Simulation summary

HSE06 on r2SCAN geometries gives interstitial Cu at the 30° Shockley partial in Si (Fd-3m) (Burgers vector 1/6⟨112⟩, line along ⟨110⟩, glide plane (111), core structure: glide set, with its core atoms paired along the line, one defect per 15.4 Å of line) (remark: not checked against measurements) a stable q (core site, E_F − E_V = E_g/2) of 1 e, a stable q (bulk site, E_F − E_V = E_g/2) of 1 e, a Fermi level above the bulk VBM at which the defect at the core changes between charge states +1 and -1 of 0.94 eV and a bulk defect level (+1/0) above E_v of 1.05 eV.
r2SCAN meta-GGA gives interstitial K in amorphous Si4O5N2 (Fermi level at mid-gap) (remark: not checked against measurements; a learned potential made the glass) a most stable charge state of 1 e.
HSE06 on r2SCAN geometries predicts that an extra Al atom in amorphous TeO2 (Fermi level at mid-gap) (remark: not checked against measurements; a learned potential made the glass) has a most stable charge state of 3 e.
HSE06 on r2SCAN geometries gives interstitial Ru in amorphous Al2SiO5 (Fermi level at mid-gap) (remark: not checked against measurements; a learned potential made the glass; a higher charge may be more stable) a most stable charge state of 1 e.
PBEsol on r2SCAN geometries gives an extra Cu atom in amorphous Sc2O3 (Fermi level at mid-gap) (remark: not checked against measurements; a learned potential made the glass) a most stable charge state of 1 e.
DD-PBE0 on r2SCAN geometries predicts that interstitial K in amorphous Nb2O5 (Fermi level at mid-gap) (remark: not checked against measurements; a learned potential made the glass) has a most stable charge state of 1 e.
PBEsol on r2SCAN geometries predicts that Mo interstitial in a-SiBCN with 8% H (Fermi level at mid-gap) (remark: not checked against measurements; the glass is a bond-switching model; no lower charge was tried; the guest binds to a flaw of the glass in some cells; this method may prefer other sites) has a most stable charge state of 0.00 e.
r2SCAN meta-GGA gives an extra Zn atom in borosilicate glass with four B to 15 Si (Fermi level at mid-gap) (remark: not checked against measurements; the glass is a bond-switching model; no lower charge was tried) a most stable charge state of 0.00 e.
DD-PBE0 on r2SCAN geometries gives an extra Ir atom in fluorosilicate glass (SiOF) with 7% F (Fermi level at mid-gap) (remark: not checked against measurements; the glass is a bond-switching model) a most stable charge state of 1 e.
HSE06 on r2SCAN geometries predicts that V dopant on the Si sublattice at the C core of the 90° Shockley partial on the basal plane in hexagonal silicon carbide (No. 186) (4H polytype, Burgers vector 1/3⟨1-100⟩, line along ⟨11-20⟩, glide plane (0001), core structure: glide set, with the double-period reconstruction, one defect per 12.3 Å of line) (remark: not checked against measurements) has a stable q (core site, E_F − E_V = E_g/2) of 0.00 e, a stable q (bulk site, E_F − E_V = E_g/2) of 0.00 e, a Fermi level above the bulk VBM at which the defect at the core changes between charge states +1 and 0 of 0.74 eV, a Fermi level above the bulk VBM at which the defect at the core changes between charge states 0 and -1 of 1.85 eV, a bulk defect level (+1/0) above E_v of 1.05 eV and a bulk defect level (0/-1) above E_v of 1.96 eV.
HSE06 on r2SCAN geometries gives interstitial Cu in amorphous Zr2Al2O7 (Fermi level at mid-gap) (remark: not checked against measurements; a learned potential made the glass) a most stable charge state of 1 e.
HSE06 on r2SCAN geometries predicts that an extra Mg atom in amorphous SiO2 (Fermi level at mid-gap) (remark: not checked against measurements; a learned potential made the glass) has a most stable charge state of 2 e.
DD-PBE0 on r2SCAN geometries predicts that interstitial K in a-Si:H with 10 at.% H (Fermi level at mid-gap) (remark: not checked against measurements; a learned potential made the glass) has a most stable charge state of 1 e.
DD-PBE0 on r2SCAN geometries gives an extra Rh atom in fluorosilicate glass (SiOF) with 7% F (Fermi level at mid-gap) (remark: not checked against measurements; the glass is a bond-switching model) a most stable charge state of 1 e.
DD-PBE0 on r2SCAN geometries predicts that an extra Mo atom in borosilicate glass with four B to 15 Si (Fermi level at mid-gap) (remark: not checked against measurements; the glass is a bond-switching model) has a most stable charge state of 1 e.
r2SCAN meta-GGA predicts that an extra K atom in borosilicate glass with four B to 15 Si (Fermi level at mid-gap) (remark: not checked against measurements; the glass is a bond-switching model) has a most stable charge state of 1 e.
HSE06 on r2SCAN geometries gives normal-density amorphous SiO2 prepared by bond switching with a single Cu interstitial (Fermi level at mid-gap) (remark: not checked against measurements; the glass is a bond-switching model) a most stable charge state of 1 e.
r2SCAN meta-GGA predicts that interstitial Na in amorphous Al3O3N (Fermi level at mid-gap) (remark: not checked against measurements; a learned potential made the glass) has a most stable charge state of 1 e.
DD-PBE0 on r2SCAN geometries predicts that an extra Ga atom in borosilicate glass with four B to 15 Si (Fermi level at mid-gap) (remark: not checked against measurements; the glass is a bond-switching model) has a most stable charge state of 1 e.
DD-PBE0 on r2SCAN geometries predicts that an extra Ru atom in hydrogenated amorphous silicon carbonitride (SiCN:H) with 39% H (Fermi level at mid-gap) (remark: not checked against measurements; the glass is a bond-switching model) has a most stable charge state of 0.00 e.
r2SCAN meta-GGA predicts that an added Ru atom in a-SiCN:H (H content 21 at.%) (Fermi level at mid-gap) (remark: not checked against measurements; the glass is a bond-switching model; the guest binds to a flaw of the glass in some cells) has a most stable charge state of 0.00 e.
r2SCAN+rVV10 on r2SCAN geometries gives an extra Na atom in amorphous Al2SiO5 (Fermi level at mid-gap) (remark: not checked against measurements; a learned potential made the glass) a most stable charge state of 1 e.
r2SCAN+rVV10 on r2SCAN geometries predicts that an extra In atom in amorphous InGaZnO4 (Fermi level at mid-gap) (remark: not checked against measurements; a learned potential made the glass) has a most stable charge state of 3 e.
HSE06 on r2SCAN geometries gives an extra Na atom in amorphous TeO2 (Fermi level at mid-gap) (remark: not checked against measurements; a learned potential made the glass) a most stable charge state of 1 e.